Na3OI (space group Pm-3m) was studied in r²SCAN+rVV10, where its net spin moment equals 0.0 Bohr magnetons per atom.
BOF (space group Iba2, No. 45) was studied in r²SCAN+D4, where its net spin moment equals 0.0 Bohr magnetons per atom.
D023 Pd3Tl was studied in r2SCAN, where its net spin moment equals 0.0 Bohr magnetons per atom.
Within r2SCAN, CuMo6S8 (space group P1, No. 1) is found to have a net spin moment of 0.0 Bohr magnetons per atom.
Within r2SCAN, Zr2Pb (space group I4/mmm) is found to have a net spin moment of 0.0 Bohr magnetons per atom.
rock-salt MgSe (space group Fm-3m) was studied in r²SCAN+rVV10, where its net spin moment equals 0.0 Bohr magnetons per atom.
Within r2SCAN, Co20Ga3B6 (space group Fm-3m, No. 225) is found to have a net spin moment of 0.8 Bohr magnetons per atom.
YThH4 (space group P4/mmm, No. 123) was studied in r²SCAN+rVV10, where its net spin moment equals 0.0 Bohr magnetons per atom.
Within r2SCAN, Ir2O3 (space group R-3c, No. 167) is found to have a net spin moment of 0.0 Bohr magnetons per atom.
Within r2SCAN, MgPtSn (space group F-43m) is found to have a net spin moment of 0.0 Bohr magnetons per atom.
Within r2SCAN, TbRu2Ge2 (space group I4/mmm, No. 139) (remark: 4f moments left out) is found to have a net spin moment of 0.0 Bohr magnetons per atom.
Mg2NbIr3Sb3 (space group Imm2, No. 44) was studied in r2SCAN, where its net spin moment equals 0.0 Bohr magnetons per atom.